r2SCAN predicts that a self-trapped hole in Li3NbO4 [P2/c] has a self-trapping energy of 0.72 eV, a height of the level above the top of the valence band of 2.22 eV and a distortion energy E_dist of 1.50 eV.

r2SCAN predicts that hole self-trapping in TmCaLiF6 [No. 102] has a self-trapping energy of 2.21 eV, a height of the level above the top of the valence band of 4.60 eV, a distortion energy E_dist of 2.39 eV and a hopping barrier of 0.58 eV.

r2SCAN predicts that hole self-trapping in Cr2GaRbO8 [No. 12] has a self-trapping energy of 0.38 eV, a height of the level above the top of the valence band of 1.05 eV and a distortion energy E_dist of 0.67 eV.

r2SCAN predicts that an excess electron self-trapped as a small polaron in Al3ScN4 [No. 8] has a self-trapping energy of 0.18 eV, an E_c − E_t of 0.99 eV and a distortion energy E_dist of 0.81 eV.

r²SCAN+rVV10 gives a self-trapped hole in AgCuGa2Te2Se2 [C2] (remark: no self-trapped carrier was found) a self-trapping energy of 0.00 eV.

r2SCAN predicts that a self-trapped hole in Ca2Al2Hf2O9 [Pbcn] has a self-trapping energy of 0.85 eV, a height of the level above the top of the valence band of 2.17 eV, a distortion energy E_dist of 1.32 eV and a hopping barrier of 0.42 eV.

r2SCAN predicts that hole self-trapping in normal spinel dimagnesium titanate has a self-trapping energy of 0.57 eV, a height of the level above the top of the valence band of 1.58 eV and a distortion energy E_dist of 1.01 eV.

r2SCAN gives a self-trapped hole in Na8Ga2O7 [P21/c] a self-trapping energy of 0.78 eV, a height of the level above the top of the valence band of 2.06 eV and a distortion energy E_dist of 1.28 eV.

r2SCAN gives a self-trapped electron in 2H-YCuO2 [P63/mmc] (remark: the carrier may be free) a self-trapping energy of 0.81 eV, an E_c − E_t of 2.15 eV, a distortion energy E_dist of 1.34 eV and a hopping barrier of 0.23 eV.

r²SCAN+rVV10 predicts that an excess electron self-trapped as a small polaron in C16H15NO3S2 [No. 2] has a self-trapping energy of 0.28 eV, an E_c − E_t of 0.77 eV and a distortion energy E_dist of 0.49 eV.

r2SCAN predicts that a self-trapped hole in LaCuOS [P4/nmm] (remark: no self-trapped carrier was found) has a self-trapping energy of 0.00 eV.

r2SCAN gives an excess electron self-trapped as a small polaron in Ga4CaO7 [No. 15] (remark: no self-trapped carrier was found) a self-trapping energy of 0.00 eV.

r2SCAN predicts that hole self-trapping in KNa2O2H [No. 107] has a self-trapping energy of 0.74 eV, a height of the level above the top of the valence band of 1.63 eV, a distortion energy E_dist of 0.89 eV and a hopping barrier of 0.05 eV.

r2SCAN gives hole self-trapping in wurtzite-kesterite CZSiS (remark: no self-trapped carrier was found) a self-trapping energy of 0.00 eV.

r²SCAN+rVV10 gives a self-trapped hole in C12H10CdN2O8 [P2/c] a self-trapping energy of 0.19 eV, a height of the level above the top of the valence band of 0.49 eV and a distortion energy E_dist of 0.30 eV.

r²SCAN+rVV10 predicts that an excess electron self-trapped as a small polaron in ZnCdTe2 [No. 160] (remark: no self-trapped carrier was found) has a self-trapping energy of 0.00 eV.